Computed values

formula & case & theory & remark & mean Be ECoN & mean distance from Be to its bonded neighbours [Å] & average q$_{Bader}$(Be) [e] & minimum distance between Be and the oxygen vacancy [Å] & mean bond-vector change far from the dopant atoms [Å] \\
\hline
freestanding rutile-type TiO$_{2}$ (P42/mnm) nanosheet with (110) faces and a thickness of 6 cation layers & 2×1 cell, bare, doped with 1 Be for Ti and 1 O vacancy per 38 Å² cell, dopants in the second cation layer & r2SCAN+rVV10 & not checked against measurements & 2.9 & 1.551 & 1.73 & 2.54 & 0.01 \\